Computed values

compound, system, method, remark, "segregation energy from its most stable form, off the lattice sites beside an empty Si site, in bulk TiSi2 (negative if bound) (most stable site) [eV]"
substitutional C_Si at the coincidence-site interface of C54-structure TiSi₂(001) with TiN(111) terminated by N, "one solute atom per 1.38 nm², matched at 7:19 surface cells, rotated by 4.2°, TiN strained by -3.1% and -3.6%, with a the shortest axis and c the longest", RPBE, "not checked against measurements; an idealized interface, with no sites tried inside the TiN; the solute relaxes over 1 Å off that site", -2.55